Simulation summary

Formula	Case	Theory	Remark	Result
gaseous MoO2MeCl	name: chloro(methyl)dioxomolybdenum	binary-encounter-Bethe (BEB) theory on Hartree-Fock orbitals with an ωB97M-V threshold	not checked against measurements; Hartree-Fock's electronic state may differ from DFT's	Maxwellian EII rate coefficient at kT_e = 2 eV 9.5e-17 m³/s; Maxwellian EII rate coefficient at kT_e = 3 eV 1.1e-15 m³/s; Maxwellian EII rate coefficient at kT_e = 5 eV 1e-14 m³/s; Maxwellian EII rate coefficient at kT_e = 10 eV 6.5e-14 m³/s
adsorbed SiI3CH2CHCH2 on Si-terminated NiSi2(111)	-	rev-vdW-DF2	-	ZPE change on adsorption 0.02 eV; net adsorbate charge (Bader partitioning of the electron density) -1.12 e; ΔWF on adsorption, 1.15 nm² per adsorbate -0.19 eV; harmonic ν_max of the adsorbate 2961 cm^-1